Calculated properties

Q: What does harmonic transition-state theory on optB88-vdW//rev-vdW-DF2 give for Al(CH₃)₂Cl(ads) → Al(CH₃)Cl(ads) + CH₃(ads) on the Al-terminated (100) surface of RuAl at a CO precoverage of 11.2 nm⁻² (slab cell with a surface area of 1.07 nm²) (remark: the same calculation in rev-vdW-DF2 missed its lab check on clean surfaces' barriers; the layer rearranges into a higher form than its reference, and a lower one may exist; the barrier may be far too high, as the top wasn't joined to the reactant; no saddle, as the path falls straight to the products; may be too fast, as any rise to the separated fragments isn't counted)?
A: The log10(k_f/s⁻¹) at 200 °C is -32.1, the log10(k_f/s⁻¹) at 300 °C is -24.9, the log10(k_f/s⁻¹) at 400 °C is -19.8 and the log10 of the unblocked reaction probability per gas-surface encounter at 300 °C (no blocking by the layer) is -38.0.

Q: What does ωB97X-D3(BJ) give for the transition state of the gas-phase ligand exchange PtH2(MeCp)(CH3) + AlH3 → PtH3(MeCp) + AlH2(CH3) (step 2 of 2 along the singlet reaction coordinate)?
A: The imaginary frequency magnitude is 169 cm⁻¹, the length of the additional Pt-Al bond between the two reactants is 2.46 Å, the Mayer bond order for the additional inter-reactant Pt-Al bond is 0.47, the H···Al separation in the shorter of the additional bonds joining the reactants is 2.01 Å, the bond order (Mayer) of the shorter extra hydrogen–aluminum bond joining the two reactants is 0.16 and the H–Al bond length for the longer additional bond between the two reactants is 2.14 Å.

Task: estimate the RPBE on r²SCAN+rVV10 geometries result for W single atom on pristine 2D hexagonal bilayer SiO₂, free-standing (remark: not checked against measurements; the top is a crossing of two electronic states; a lower site may be missing; a trap on the path costs more to leave; assumes that the spin changes freely).
Answer: E_b for penetration through the sheet, from the landing site 1.60 eV

Task: estimate the r²SCAN on HSE06 geometries result for a Ca(Al)-B(Al) pair in wurtzite aluminum nitride (charge 0, spin 1/2, about Cs symmetry, nucleus: Ca with 4 N at 2.19 to 2.26 Å, part of the defect, 3.0 Å from the atom with the most spin).
Answer: C_Q(⁴³Ca) -1.81 MHz and site spin magnetisation (Voronoi-cell integration) 0.000 electrons

Q: What does HSE06 give for a Hᵢ-Sr(Hf) pair in ferroelectric orthorhombic hafnium oxide (lowest-energy configuration for each charge state) (remark: not checked against measurements)?
A: The E_f(strained) − E_f(unstrained) for q = -1 at E_F = E_VBM, hydrostatic ΔV/V_0 = -1.5% is 316 meV, the E_f(strained) − E_f(unstrained) for q = -1 at E_F = E_VBM, hydrostatic ΔV/V_0 = +1.5% is -305 meV, the E_form(ε_biax = -2%) − E_form(ε_biax = 0), (001) plane, q = -1, E_F = E_V is 517 meV, the E_form(ε_biax = +2%) − E_form(ε_biax = 0), (001) plane, q = -1, E_F = E_V is -512 meV, the strain-induced shift in formation energy for charge state q = -1 with E_F at the valence band maximum, uniaxial stress along [100], ε = -1% is 60 meV and the strain-induced shift in formation energy for charge state q = -1 with E_F at the valence band maximum, uniaxial stress along [100], ε = +1% is -58 meV.

Task: estimate the r²SCAN molecular dynamics result for one impact of a neutral 50 eV Ar atom on Cl-terminated Si₀.₅Ge₀.₅(100)-(2×1) (one Cl per dimer atom) (perpendicular impact on a slab at 0 K, lateral offsets of 1.58 Å from Cl lying 1.9 Å above the uppermost host atom and 1.82 Å from Si lying 2.5 Å below it, depth positive below that atom) (remark: one trajectory, not a mean).
Answer: kinetic energy of the substrate at t = 0.8 fs 0.00 eV, kinetic energy of the substrate at t = 5 fs 0.00 eV, kinetic energy of the substrate at t = 9.2 fs 0.00 eV, kinetic energy of the substrate at t = 13.5 fs 0.08 eV, kinetic energy of the substrate at t = 17.9 fs 0.87 eV and kinetic energy of the substrate at t = 22.6 fs 3.33 eV

Q: What does TASK give for Mg on Hf's site near the interface of monoclinic HfO2(001) on amorphous SiO2 (1.2 Å from interface 2 on the m-HfO₂ side, 7-fold O-coordinated site) (remark: one site in one model; involves a charge at which the stack's own anions bond to each other; the same calculation in HSE06 missed its lab check)?
A: The +2/0 transition energy with respect to the valence-band top of monoclinic HfO₂ is 0.58 eV and the 0/-1 transition energy with respect to the valence-band top of monoclinic HfO₂ is 0.50 eV.

Q: What does HSE06 give for S on N's site next to a vacancy of Ga in wurtzite GaN in P63mc (charge +1, spin 3/2, about C3v symmetry, nucleus: S with 3 Ga at 2.29 Å, part of the defect, 3.04 Å from the atom with the most spin) (remark: the ground state is unsure; the isotropic part lacks core polarization)?
A: The isotropic component of the sulfur-33 hyperfine interaction is 25.3 MHz and the dipolar part T of the ³³S hyperfine tensor (A∥ = A_iso + 2T) is 2.11 MHz.

Task: estimate the G0W0@ωB97X-D3(BJ)//ωB97X-D3(BJ) result for gaseous B2H6 (name: diborane) (remark: not checked against measurements).
Answer: BE of occupied level 6 (levels counted from the highest, degeneracies grouped) 22.0 eV

Task: estimate the LAK on r²SCAN geometries result for an In atom (bonded to 5 O; 2.95 Å from the defect) at interstitial H (charge -1; as H on metal; nearest metals In at 2.0 Å, In at 2.1 Å, In at 2.8 Å, In at 3.0 Å and Zn at 3.0 Å) in amorphous In-Zn mixed oxide with a molar In-to-Zn ratio of 2:1 (remark: such values missed their lab check, which had only other elements; a learned potential made the glass; usually not the lowest form at this charge; includes a lasting rearrangement of the glass).
Answer: ¹¹⁵In nuclear quadrupole coupling constant (C_Q) -145 MHz

Q: What does HSE06 on r²SCAN geometries give for an O atom (bonded to 3 Ga and 1 Zn; to 3 Ga without the defect; 2.77 Å from the defect) at an O vacancy with one H 2.9 Å away (charge -1; as H on metal; the missing O was bonded to 3 Ga; the metals nearest to the vacant site are Ga at 1.5 Å, Ga at 1.6 Å, Ga at 2.1 Å, Ga at 3.1 Å and Ga at 3.5 Å) in amorphous Ga-Zn mixed oxide with a molar Ga-to-Zn ratio of 5:1 (remark: such values missed their lab check; a learned potential made the glass; metals trap two of the electrons)?
A: The nuclear quadrupole coupling constant C_Q of ¹⁷O is 4.74 MHz.

Q: What does LAK on r²SCAN geometries give for an O atom (bonded to 2 Ga and 2 Zn; 3.68 Å from the defect) at interstitial H (charge -1; as a hydroxyl; nearest metals Ga at 2.4 Å, Zn at 2.5 Å, Zn at 2.5 Å, Ga at 2.8 Å and Ga at 3.0 Å) in amorphous Ga-Zn mixed oxide with a molar Ga-to-Zn ratio of 1:1 (remark: such values missed their lab check; a learned potential made the glass; metals trap two of the electrons; the sign means little, as η is near 1)?
A: The nuclear quadrupole coupling constant C_Q of ¹⁷O is -3.40 MHz.